Calculated properties

1. SrAgPoF [No. 129]: r²SCAN+rVV10 net moment 0.00 μB per atom
2. NiP2 [No. 58]: PBE net moment 0.00 μB per atom
3. BSF [No. 156]: rev-vdW-DF2 net moment 0.00 μB per atom
4. CdMnSe2 [No. 33]: r²SCAN+rVV10 net moment 0.00 μB per atom
5. RuRh2Pd5 [No. 123]: PBE net moment 0.00 μB per atom
6. LuRhGe [No. 189]: r2SCAN net moment 0.00 μB per atom
7. SbOF [P21/c]: PBE net moment 0.00 μB per atom
8. Ca(N3)2 [No. 70]: r2SCAN net moment 0.00 μB per atom
9. MgNi2Sn2 [No. 164]: r2SCAN net moment 0.00 μB per atom
10. AgI2 [No. 166]: r²SCAN+rVV10 net moment 0.00 μB per atom
11. Ca2CdPb [Fm-3m]: r2SCAN net moment 0.00 μB per atom
12. K2CoFe2O6 [No. 21]: r²SCAN+U net moment 0.00 μB per atom
13. orthorhombic perovskite SrNbO3: r2SCAN net moment 0.00 μB per atom
14. LiBH4 [P42/nmc]: r2SCAN net moment 0.00 μB per atom
15. VPS3 [No. 12]: r²SCAN+rVV10 net moment 0.00 μB per atom
16. BeHPO4·5H2O [No. 1]: r²SCAN+rVV10 net moment 0.00 μB per atom
17. VRe2 [No. 139]: PBE net moment 0.00 μB per atom
18. Ti2Mo2C3P [No. 194]: r2SCAN net moment 0.00 μB per atom
19. DyCu2Ge2 [No. 139]: PBE (remark: 4f moments left out) net moment 0.00 μB per atom
20. MnRuH3 [No. 167]: r2SCAN net moment 0.00 μB per atom
21. Rh3Ga [I4/mmm]: PBE net moment 0.00 μB per atom
22. Fe2TaTe4 [No. 111]: r2SCAN net moment 0.00 μB per atom
23. Li6NiN3 [No. 8]: r2SCAN net moment 0.00 μB per atom
24. scheelite-type AgReO4: r²SCAN+rVV10 net moment 0.00 μB per atom
25. TmNi4B4 [No. 137]: PBE (remark: 4f moments left out) net moment 0.00 μB per atom
26. MgSc2S4 [No. 227]: r2SCAN net moment 0.00 μB per atom
27. Re3S2Cl5 [I-4]: PBE net moment 0.00 μB per atom
28. Ca3Zn6Ga2N8 [P3m1]: r2SCAN net moment 0.00 μB per atom
29. Zr3Pt4 [No. 148]: r2SCAN net moment 0.00 μB per atom
30. La2Ni5H8 [P321]: PBEsol net moment 0.00 μB per atom
31. Sr2Co2O5 [C2]: r²SCAN+U net moment 0.00 μB per atom
32. Rb2PdBr4 [No. 123]: PBE net moment 0.00 μB per atom